compound	symmetry	case	functional	lattice constant a [Å]	lattice constant b [Å]	lattice constant c [Å]	mean distance from the doped site to its 6 nearest neighbours [Å]	change in volume per atom [%]
AgSnInSe₃	Cmcm	copper substitutional on tin, site fraction 1/6	r2SCAN	3.974	13.66	10.97	2.737	-3.216